Calculations on neutral antisite Cd on the Sn sublattice (site 2 of 2) in Cd2O8Sn3 [C2/m] (vs. pure elements, 26 atoms/cell) with MACE-MPA-0 (machine-learned potential) yield a formation enthalpy of 4.72 eV.
Calculations on a neutral vacancy on the S sublattice (site 2 of 3) in S3TeW2 [P3m1] (vs. pure elements, 24 atoms/cell) with PBE+D3(BJ) yield a formation enthalpy of 3.59 eV.
Calculations on a neutral Si vacancy in Ge3Si3N8 [R3] (28-atom cell, from the pure elements) with PET-OMat-S+D3(BJ) (machine-learned potential) yield a formation enthalpy of 10.11 eV.
Calculations on a neutral interstitial H atom in Co6NbTa [P-6m2] (vs. pure elements, 24 atoms/cell) with r2SCAN meta-GGA yield a formation enthalpy of -0.13 eV.
With MACE-MPA-0 (machine-learned potential), we obtain for a neutral O vacancy (site 3 of 4) in Ba2SrHf3O9 [P2/m] (30-atom cell, from the pure elements) a formation enthalpy of 6.56 eV.
Calculations on a neutral Cu interstitial in β-Ag2Te [P21/c] (24-atom cell, Te-rich) with DFT (PBEsol) yield a formation enthalpy of 0.85 eV.
With MACE-MPA-0 (machine-learned potential), we obtain for a neutral Pd-on-Si antisite (site 3 of 4) in Pt3PdSi4 [Pm] (32-atom cell, from the pure elements) a formation enthalpy of 0.58 eV.
Calculations on a neutral vacancy on the Mo sublattice (site 1 of 2) in MoN [P63/mmc] (32-atom simulation cell, Mo-rich chemical potentials) with DFT (PBEsol) yield a formation enthalpy of 1.48 eV.